First-principles data

Q: What does r²SCAN ΔSCF on r²SCAN+rVV10 geometries give for a surface Si atom (bonded to O and 2 C, and to F of the adsorbate; 1.3 Å below the adsorbate-free surface's top heavy atom) beside reacted NF3 (split into CH3F2N (with CH3 from the slab, with no bond to the surface) and F (on Si)) on α-cristobalite SiO2(101) with 2.4 OSiMe3 and 2.4 OH per nm² (coverage 0.61 per nm²) (remark: its lab check passed, but had no case like this; one of several forms of this termination; other products may be lower)?
A: The binding energy E_b of the silicon 2p3/2 level with respect to the vacuum level of the surface without adsorbates (calibrated to one measured line) is 106.76 eV, the Si 2p3/2 core-level shift with respect to the substrate line is -1.08 eV, the initial-state contribution to the Si 2p3/2 core-level shift relative to the substrate peak is -1.11 eV and the final-state contribution to the Si 2p3/2 core-level shift relative to the substrate peak is 0.03 eV.

Task: estimate the PBEsol ΔSCF on r²SCAN+rVV10 geometries result for a Si atom (in C2H6Si; bonded to 2 C, and to 2 Al of the surface) of the adsorbed product of the step SiMe3* → SiMe2* + Me* (earlier: SiMe3(NMe2) dissociates at its bond to NMe2) on bare Al(111) slab (adsorption density 0.91 nm⁻²) (remark: its lab check passed, but had no case like this; the product may have lower forms).
Answer: Fermi-referenced Si 2p3/2 XPS binding energy calibrated to a single measured peak 99.30 eV